Calculated properties

transition-state theory on HSE06-D3(BJ)//r2SCAN+rVV10 run on H-capped Ge(111) surface, one H per top-layer Ge atom, reaction Ge-H* + HfCl4 → Ge-HfCl3* + HCl (ligand exchange on a hydrogen-ended surface), 1.25 nm² cell (remark: not checked against measurements) finished: log10[k(300 °C)/s⁻¹], starting from the adsorbed state = -2.2, log10[k(400 °C)/s⁻¹], starting from the adsorbed state = 0.0
transition-state theory on ωB97M-V//r2SCAN+rVV10 run on hydroxylated α-Al2O3(0001), with 15.3 bridging OH per nm², reaction O-H* + Al(OiPr)3 → O-Al(OiPr)2* + iPrOH (first ligand exchange), 1.37 nm² cell (remark: r2SCAN+rVV10 missed its lab check on barriers; the products lie above the transition state) finished: log10[k(100 °C)/s⁻¹], starting from the adsorbed state = 8.0, log10[k(200 °C)/s⁻¹], starting from the adsorbed state = 9.1, log10[k(300 °C)/s⁻¹], starting from the adsorbed state = 9.7, log10[k(400 °C)/s⁻¹], starting from the adsorbed state = 10.2
transition-state theory on r2SCAN+rVV10 run on H-terminated Si(001)-(2×1) except at the reaction site, reaction GeH3* + H* → GeH2* + H2(g) (elimination from an adsorbed fragment; the group's H leaves with the other site's H) at neighbouring atoms of two dimers in one row (Si-GeH3 and Si-H), 2.36 nm² cell (remark: not checked against measurements) finished: lg(k/s⁻¹) at 400 °C = -7.6, lg(k/s⁻¹) at 600 °C = -2.8, lg(k/s⁻¹) at 800 °C = 0.1, lg(k/s⁻¹) at 1000 °C = 2.2
transition-state theory on HSE06-D3(BJ)//r2SCAN+rVV10 run on α-cristobalite SiO2(101) with 4.9 single silanols per nm², reaction O-SiMe3* + SiH2Cl2 → O-SiH2Cl* + SiMe3Cl (inhibitor's displacement; following O-H* + SiMe3(NMe2) → O-SiMe3* + HNMe2; the grafted Si is bonded to one O of the surface), 1.63 nm² cell (remark: not checked against measurements) finished: log10[k(300 °C)/s⁻¹], starting from the adsorbed state = -9.7, log10[k(400 °C)/s⁻¹], starting from the adsorbed state = -6.7
transition-state theory on r2SCAN+rVV10 run on otherwise pristine Si(001)-2×1 surface except for one Ge atom located just underneath the site, reaction H* + H* → H2(g) (recombinative desorption) at the two atoms of one dimer (Si-H and Si-H), 2.36 nm² cell (remark: this method missed its lab check on barriers) finished: lg(k/s⁻¹) at 400 °C = -4.5, lg(k/s⁻¹) at 600 °C = -0.4, lg(k/s⁻¹) at 800 °C = 2.2, lg(k/s⁻¹) at 1000 °C = 4.0
transition-state theory on r2SCAN+rVV10 run on clean (001) surface of silicon with 2×1 periodicity, reaction SiH2Cl2(g) → SiHCl2* + H* (dissociative adsorption; SiHCl2 goes to the P atom and H to the Si atom) at the two atoms of one dimer (bare Si and bare P), 2.36 nm² cell (remark: this method missed its lab check on barriers; a lower path may exist) finished: log10[k(800 °C)/s⁻¹], starting from the adsorbed state = 8.9, log10[k(1000 °C)/s⁻¹], starting from the adsorbed state = 9.3
transition-state theory on rev-vdW-DF2//r2SCAN+rVV10 run on β-Si3N4(0001) terminated with 6.0 NH2 and 6.0 NH groups per nm², reaction N-SiH2(NEt2)* + NH3 → N-SiH2(NH2)* + HNEt2 (co-reactant's ligand exchange; following N-H* + SiH2(NEt2)2 → N-SiH2(NEt2)* + HNEt2; the grafted Si is bonded to one NH of the surface), 1.50 nm² cell (remark: r2SCAN+rVV10 missed its lab check on barriers) finished: log10[k(300 °C)/s⁻¹], starting from the adsorbed state = 1.3
transition-state theory on r2SCAN+rVV10 run on W(110) with its terrace covered by 3.5 F per nm², etch step *WO2F + *F → WO2F2(g) (the W is an adatom, and takes F from the terrace), 1.13 nm² cell (remark: not checked against measurements; other bonds change too; the products lie above the transition state; the saddle may be that of another motion) finished: log10[k(25 °C)/s⁻¹] for crossing the barrier = 7.5, log10[k(250 °C)/s⁻¹] for crossing the barrier = 9.7, log10[k(600 °C)/s⁻¹] for crossing the barrier = 10.9
transition-state theory on HSE06-D3(BJ)//r2SCAN+rVV10 run on H-terminated Si(001)-(2×1) with one Sn atom in the nearest equivalent surface site not bonded to the reaction site, reaction H* + H* → H2(g) (recombinative desorption) at the two atoms of one dimer (Si-H and Si-H), 2.36 nm² cell (remark: r2SCAN+rVV10 missed its lab check on barriers) finished: lg(k/s⁻¹) at 400 °C = -5.9, lg(k/s⁻¹) at 600 °C = -1.5, lg(k/s⁻¹) at 800 °C = 1.3, lg(k/s⁻¹) at 1000 °C = 3.3
transition-state theory on HSE06-D3(BJ)//r2SCAN+rVV10 with a CCSD(T) cluster correction run on (0001)-oriented 4H-SiC in which every outermost silicon atom carries one hydrogen atom, etch step (*C)3SiH + H2O(g) + H2O(g) → (*C)3Si(OH) + H2(g) + H2O(g) (H2O replacing H, with a second H2O as the proton's relay), 0.98 nm² cell (remark: r2SCAN+rVV10 missed its lab check on barriers; on the hexagonally stacked one of this polytype's two terraces) finished: log base 10 of the per-second reaction rate constant of the adsorbed species at 25 °C = -16.0, log base 10 of the per-second reaction rate constant of the adsorbed species at 250 °C = -5.6, log base 10 of the per-second reaction rate constant of the adsorbed species at 600 °C = -0.2
transition-state theory on RPBE//r2SCAN+rVV10 run on bare Mo(110), reaction OMe* → H2C=O* + H* (ligand's decomposition on a metal; following MeOH → OMe* + H), 1.12 nm² cell finished: lg(k/s⁻¹) at 100 °C = 1.8, lg(k/s⁻¹) at 200 °C = 4.1, lg(k/s⁻¹) at 300 °C = 5.6, lg(k/s⁻¹) at 400 °C = 6.7
transition-state theory on HSE06-D3(BJ)//r2SCAN+rVV10 run on H-covered GaN(0001), strained by +3.0% in its plane, reaction H* + H* → H2(g) (recombinative desorption) at two neighbouring top atoms (Ga-H and Ga-H), H on three top atoms in four, 1.11 nm² cell (remark: r2SCAN+rVV10 missed its lab check on barriers) finished: lg(k/s⁻¹) at 700 °C = 1.3, lg(k/s⁻¹) at 900 °C = 3.6, lg(k/s⁻¹) at 1100 °C = 5.3
transition-state theory on ωB97M-V//r2SCAN+rVV10 run on hydroxylated rutile-phase SnO2(110) bearing 4.7 terminal and 4.7 bridging OH groups per nm², reaction O-H* + O-InMe2* → (O)2InMe* + CH4 (later ligand exchange; following O-H* + InMe3 → O-InMe2* + CH4; the grafted In is bonded to one O and one OH of the surface), 1.29 nm² cell (remark: r2SCAN+rVV10 missed its lab check on barriers; sensitive to the slab's thickness) finished: lg(k/s⁻¹) at 100 °C = -3.3, lg(k/s⁻¹) at 200 °C = 0.2, lg(k/s⁻¹) at 300 °C = 2.5, lg(k/s⁻¹) at 400 °C = 4.1
transition-state theory on rev-vdW-DF2//r2SCAN+rVV10 run on clean Si(001)-2×1 with +3.0% in-plane biaxial strain, reaction Sb (second layer) + Si (top layer) → Sb (top layer) + Si (second layer) (direct exchange between the top two layers; the two bonded atoms swap places directly, with no adatom or vacancy to help), 2.51 nm² cell (remark: not checked against measurements; a bare dimer is flat rather than buckled in some state; its electronic state is in doubt; on this stretched face a flat dimer may be lower) finished: lg(k/s⁻¹) at 400 °C = 7.0, lg(k/s⁻¹) at 600 °C = 8.4, lg(k/s⁻¹) at 800 °C = 9.2, lg(k/s⁻¹) at 1000 °C = 9.8
transition-state theory on ωB97M-V//r2SCAN+rVV10 run on β-ZrF4(100) with one added ZrF4 unit, ligand transfer F* + Al(CH3)3 → CH3* + AlF(CH3)2, which hands CH3 to the added Zr atom (originally bonded to 6 F), 1.54 nm² cell (remark: r2SCAN+rVV10 missed its lab check on barriers; a lower path may exist; the products lie above the transition state) finished: log10 of the kinetic constant in s⁻¹ for the adsorbed molecule passing over the barrier at 150 °C = 6.6, log10 of the kinetic constant in s⁻¹ for the adsorbed molecule passing over the barrier at 250 °C = 7.8, log10 of the kinetic constant in s⁻¹ for the adsorbed molecule passing over the barrier at 350 °C = 8.6
transition-state theory on r2SCAN+rVV10 run on Rh(111) with its terrace covered by 1.0 F per nm², etch step *Rh + *F → RhF(g) (the Rh is an adatom, and takes F from the terrace), 0.99 nm² cell (remark: not checked against measurements; r2SCAN+rVV10's magnetism here may be an artefact; the products lie above the transition state; the saddle may be that of another motion) finished: log10[k(25 °C)/s⁻¹] for crossing the barrier = 10.1, log10[k(250 °C)/s⁻¹] for crossing the barrier = 11.3, log10[k(600 °C)/s⁻¹] for crossing the barrier = 11.9
transition-state theory on r2SCAN+rVV10 run on Re(0001) with its terrace covered by 1.0 F per nm², etch step *ReF4 + *F → ReF5(g) (the Re is an adatom, and takes F from the terrace), 1.05 nm² cell (remark: not checked against measurements; a higher saddle may lie on the way; the products lie above the transition state) finished: log10[k(25 °C)/s⁻¹] for crossing the barrier = -0.4, log10[k(250 °C)/s⁻¹] for crossing the barrier = 5.1, log10[k(600 °C)/s⁻¹] for crossing the barrier = 8.0
transition-state theory on HSE06-D3(BJ)//r2SCAN+rVV10 run on hydroxylated β-Ga2O3(010) with 5.8 terminal and 5.8 bridging OH/nm², reaction O-H* + MoO2Cl2 → O-MoO2Cl* + HCl (first ligand exchange), 1.37 nm² cell (remark: r2SCAN+rVV10 missed its lab check on barriers; a higher saddle may lie on the way) finished: log10[k(100 °C)/s⁻¹], starting from the adsorbed state = -0.1, log10[k(200 °C)/s⁻¹], starting from the adsorbed state = 2.6, log10[k(300 °C)/s⁻¹], starting from the adsorbed state = 4.3, log10[k(400 °C)/s⁻¹], starting from the adsorbed state = 5.6
transition-state theory on r2SCAN+rVV10 run on clean Si(001)-(2×1) with its surface layer replaced by Sb, reaction Ge (adatom) + Sb (top layer) → Ge (top layer) + Sb (adatom) (an adatom's exchange into the top layer), 2.36 nm² cell (remark: not checked against measurements) finished: lg(k/s⁻¹) at 400 °C = 6.2, lg(k/s⁻¹) at 600 °C = 7.6, lg(k/s⁻¹) at 800 °C = 8.5, lg(k/s⁻¹) at 1000 °C = 9.2
transition-state theory on r2SCAN+rVV10 run on clean (2×1)-reconstructed Si0.75Ge0.25(001) under −1.0% epitaxial strain, matched to Si, reaction Si2H6(g) → Si2H5* + H* (dissociative adsorption) at the two atoms of one dimer (bare Ge and bare Ge), 2.36 nm² cell (remark: this method missed its lab check on barriers; one random arrangement of the alloy) finished: log10[k(800 °C)/s⁻¹], starting from the adsorbed state = 9.6, log10[k(1000 °C)/s⁻¹], starting from the adsorbed state = 10.0
transition-state theory on RPBE//r2SCAN+rVV10 run on Pt(111) with its terrace covered by 0.9 F per nm², etch step *PtF4 + *F → PtF5(g) (the Pt is an adatom, and takes F from the terrace), 1.07 nm² cell (remark: not checked against measurements; its electronic state is in doubt; the products lie above the transition state) finished: log k (k in s⁻¹) for barrier crossing from the initial state at 25 °C = -2.9, log k (k in s⁻¹) for barrier crossing from the initial state at 250 °C = 3.6, log k (k in s⁻¹) for barrier crossing from the initial state at 600 °C = 7.0
transition-state theory on rev-vdW-DF2//r2SCAN+rVV10 run on hydroxylated monoclinic HfO2(001) with 7.6 bridging OH/nm², reaction O-Hf(C5H5)(NMe2)2* + H2O → O-Hf(C5H5)(NMe2)(OH)* + HNMe2 (co-reactant's ligand exchange; following O-H* + HfCp(NMe2)3 → O-Hf(C5H5)(NMe2)2* + HNMe2; the grafted Hf is bonded to two O and one OH of the surface), 1.06 nm² cell (remark: r2SCAN+rVV10 missed its lab check on barriers; a higher saddle may lie on the way; the barrier may be largely the molecule's release from another site) finished: log10[k(300 °C)/s⁻¹], starting from the adsorbed state = 5.0, log10[k(400 °C)/s⁻¹], starting from the adsorbed state = 6.1
transition-state theory on HSE06-D3(BJ)//r2SCAN+rVV10 run on clean (2×1)-reconstructed Si0.75Ge0.25(001) under −1.0% epitaxial strain, matched to Si, reaction As (adatom) + Si (top layer) → As (top layer) + Si (adatom) (an adatom's exchange into the top layer), 2.36 nm² cell (remark: not checked against measurements; a bare dimer is flat rather than buckled in some state; one random arrangement of the alloy) finished: lg(k/s⁻¹) at 400 °C = 1.3, lg(k/s⁻¹) at 600 °C = 4.0, lg(k/s⁻¹) at 800 °C = 5.8, lg(k/s⁻¹) at 1000 °C = 6.9
transition-state theory on r2SCAN+rVV10 run on AlF3/α-AlF3(01-12) with one AlF3 unit added, ligand transfer F* + Al(CH3)3 → CH3* + AlF(CH3)2, which hands CH3 to the added Al atom (originally bonded to 5 F), 1.92 nm² cell (remark: this method missed its lab check on barriers; a higher saddle may lie on the way; much of the barrier may be the way back from a partly reacted state; the barrier may be largely the molecule's release from another site; the products lie above the transition state) finished: log10 of the kinetic constant in s⁻¹ for the adsorbed molecule passing over the barrier at 150 °C = -3.5, log10 of the kinetic constant in s⁻¹ for the adsorbed molecule passing over the barrier at 250 °C = -0.1, log10 of the kinetic constant in s⁻¹ for the adsorbed molecule passing over the barrier at 350 °C = 2.2